Simulation summary

adsorbate-free Ir(111), Cl atom (in Cl3Sn; bonded to Sn, and to Ir of the surface; one of 3 alike) of reacted SnCl4 (split into Cl3Sn (on Ir) and Cl (on Ir)), adsorbed at an areal density of 0.98/nm²
functional: r2SCAN+rVV10
remark: other products may be lower
bond length d(Cl-Sn): 2.79 Å
d(Cl–Ir_surf): 2.39 Å
vertical distance above the highest heavy atom of the adsorbate-free surface: 2.4 Å